Compound & Space group & System & Theory & Result & measured \\
\hline
CsAgZrTe2S & Cmcm & - & r²SCAN+rVV10 & crystal density 5.68 g cm⁻³; E$_{hull}$ (compound itself excluded from the hull) 122 meV per atom; cohesive energy of the solid 4.06 eV per atom & - \\
ThZnAsN & #166 & - & r2SCAN & crystal density 8.24 g cm⁻³; E$_{hull}$ (compound itself excluded from the hull) 31 meV per atom; cohesive energy of the solid 5.06 eV per atom & - \\
BeScAlO$_{4}$ & #62 & - & PBEsol & crystal density 3.67 g cm⁻³; E$_{hull}$ (compound itself excluded from the hull) 5 meV per atom & - \\
NaCaTa2N4 & R-3m & - & PBEsol & crystal density 8.47 g cm⁻³; E$_{hull}$ (compound itself excluded from the hull) 9 meV per atom; density of states at the Fermi level 0.27 per eV per atom & - \\
YPd$_{5}$Cd$_{2}$ & #139 & - & r2SCAN & crystal density 10.24 g cm⁻³; E$_{hull}$ (compound itself excluded from the hull) 36 meV per atom; cohesive energy of the solid 3.98 eV per atom; density of states at the Fermi level 0.35 per eV per atom & - \\
Ni$_{3}$Au$_{2}$Al$_{4}$ & #139 & - & r2SCAN & crystal density 9.40 g cm⁻³; E$_{hull}$ (compound itself excluded from the hull) 21 meV per atom; cohesive energy of the solid 4.45 eV per atom; density of states at the Fermi level 0.33 per eV per atom & - \\
triclinic NaCr4Rh(CO)20(C2HNF2)3(CN)F2 & P1 & - & r²SCAN+rVV10 & crystal density 2.23 g cm⁻³; cohesive energy of the solid 5.43 eV per atom & - \\
Li$_{2}$PtAl$_{2}$ & #164 & - & r2SCAN & crystal density 4.83 g cm⁻³; E$_{hull}$ (compound itself excluded from the hull) 241 meV per atom; cohesive energy of the solid 3.70 eV per atom; density of states at the Fermi level 0.38 per eV per atom & - \\
LiScPt$_{2}$ & #225 & - & r2SCAN & crystal density 11.83 g cm⁻³; E$_{hull}$ (compound itself excluded from the hull) 36 meV per atom; cohesive energy of the solid 5.26 eV per atom; density of states at the Fermi level 0.38 per eV per atom & - \\
Zn2AlO3F & P41 & - & r2SCAN & crystal density 5.12 g cm⁻³; E$_{hull}$ (compound itself excluded from the hull) 55 meV per atom; cohesive energy of the solid 4.70 eV per atom & - \\
monoclinic silver monoxide & - & - & r2SCAN & crystal density 7.60 g cm⁻³; E$_{hull}$ (compound itself excluded from the hull) -34 meV per atom; cohesive energy of the solid 3.01 eV per atom & density = 7.4 g/cm³ (pycnometer) \\
Sc6Sb5Se & C2/m & - & r²SCAN+rVV10 & crystal density 5.45 g cm⁻³; E$_{hull}$ (compound itself excluded from the hull) 2 meV per atom; cohesive energy of the solid 4.75 eV per atom; density of states at the Fermi level 0.23 per eV per atom & - \\
Ni$_{3}$Sb & #63 & - & r2SCAN & crystal density 9.59 g cm⁻³; E$_{hull}$ (compound itself excluded from the hull) 48 meV per atom; cohesive energy of the solid 4.21 eV per atom; density of states at the Fermi level 0.60 per eV per atom & - \\
hexagonal Bi4KSb8Sn2Ti12 & P6/mmm & - & r²SCAN+rVV10 & crystal density 6.79 g cm⁻³; E$_{hull}$ (compound itself excluded from the hull) 46 meV per atom; cohesive energy of the solid 4.13 eV per atom; density of states at the Fermi level 0.55 per eV per atom & - \\
CrSi$_{11}$O$_{25}$ & #5 & - & r2SCAN & crystal density 2.25 g cm⁻³; E$_{hull}$ (compound itself excluded from the hull) 16 meV per atom; cohesive energy of the solid 6.26 eV per atom & - \\
rhombohedral CaPaSb2 & R-3m, #166 & - & r2SCAN & crystal density 6.63 g cm⁻³; E$_{hull}$ (compound itself excluded from the hull) -18 meV per atom; cohesive energy of the solid 4.34 eV per atom; density of states at the Fermi level 0.16 per eV per atom & - \\
Na$_{3}$Lu$_{4}$YAg$_{2}$O$_{10}$ & #166 & - & r2SCAN & crystal density 7.18 g cm⁻³; E$_{hull}$ (compound itself excluded from the hull) 13 meV per atom; cohesive energy of the solid 5.73 eV per atom & - \\
Ti$_{5}$N$_{4}$ & #164 & - & r2SCAN & crystal density 5.23 g cm⁻³; cohesive energy of the solid 6.52 eV per atom; density of states at the Fermi level 0.418 per eV per atom & - \\
Th2SiC & R-3m & - & r²SCAN+rVV10 & crystal density 9.11 g cm⁻³; E$_{hull}$ (compound itself excluded from the hull) 129 meV per atom; cohesive energy of the solid 6.77 eV per atom; density of states at the Fermi level 0.34 per eV per atom & - \\
BaSrC$_{3}$ & #12 & - & r2SCAN & crystal density 4.58 g cm⁻³; E$_{hull}$ (compound itself excluded from the hull) 10 meV per atom; cohesive energy of the solid 5.48 eV per atom & - \\
cuprous selenide & #62 & spin polarisation off & r2SCAN & crystal density 6.91 g cm⁻³; cohesive energy of the solid 3.53 eV per atom & Cu2Se (berzelianite, Fm-3m): density = 6.835 g/cm³ (X-ray); Cu2Se (phase not stated): cohesive energy = 3.34 eV per atom (heats of formation) \\
SrLu2O4 & Cmcm & - & r2SCAN & crystal density 8.45 g cm⁻³; E$_{hull}$ (compound itself excluded from the hull) 33 meV per atom; cohesive energy of the solid 6.72 eV per atom & - \\
KNi$_{2}$Ga$_{4}$ & #123 & - & r2SCAN & crystal density 5.34 g cm⁻³; cohesive energy of the solid 3.21 eV per atom; density of states at the Fermi level 0.503 per eV per atom & - \\
ordered Hf$_{0.5}$Zr$_{0.5}$O$_{2}$ & #115 & - & r²SCAN+rVV10 & crystal density 8.33 g cm⁻³; E$_{hull}$ (compound itself excluded from the hull) 32 meV per atom; cohesive energy of the solid 7.81 eV per atom & - \\